rev-vdW-DF2 run on cyclo[C(CCH2)CHCH(O)CHCH] adsorbed on Ru(10-11) finished: net atoms-in-molecules (AIM) charge of the adsorbate = -1.25 e, change in work function due to adsorption of one adsorbate per 0.93 nm² = -0.94 eV, largest harmonic frequency of the adsorbed species = 3070 cm-1
rev-vdW-DF2 run on CO(ads) on N-precovered Mo(321) with an N areal density of 10.8 × 10^14 cm⁻², periodic surface cell of 1.11 square nanometres (remark: the surface itself rearranges; the layer rearranges into a lower form than its reference; the search may have missed a lower arrangement of the layer) finished: net atoms-in-molecules (AIM) charge of the adsorbate = -0.40 e, change in surface work function after adsorption = 0.23 eV, largest harmonic frequency of the adsorbed species = 1886 cm-1